Simulation summary

MgHg3Te4 [P-43m] was studied in HSE06 hybrid DFT, where its theoretical direct band gap equals 0.77 eV.